{"formula": "TiMo₃ intermetallic", "sg": "Immm, No. 71", "xc": "r²SCAN+SOC", "volume per atom [Å³/atom]": 15.6}
{"formula": "Co₂Cu₂In₂BiSb", "sg": "Pm, No. 6", "xc": "HSE06 hybrid DFT", "volume per atom [Å³/atom]": 17.1}
{"formula": "GaAl₃As₃Bi", "sg": "R3m, No. 160", "xc": "HSE06 hybrid DFT", "volume per atom [Å³/atom]": 25.0}
{"formula": "In4Ga2SbP5", "sg": "C2", "xc": "r2SCAN meta-GGA", "volume per atom [Å³/atom]": 25.2}
{"formula": "TaMo₂ intermetallic", "sg": "Fd-3m, No. 227", "xc": "PET-OMAD-S (machine-learned potential)", "volume per atom [Å³/atom]": 16.6}
{"formula": "potassium lithium zinc telluride (KLiZnTe₂)", "sg": "C2/m, No. 12", "xc": "r2SCAN meta-GGA", "volume per atom [Å³/atom]": 29.9}
{"formula": "Mn₄Co₈ZnIn₃ intermetallic", "sg": "Pm-3m, No. 221", "xc": "r2SCAN meta-GGA", "remark": "doubtful", "volume per atom [Å³/atom]": 13.1}
{"formula": "Li₂PbS₂Se", "sg": "Cmc2₁, No. 36", "xc": "LAK", "volume per atom [Å³/atom]": 24.9}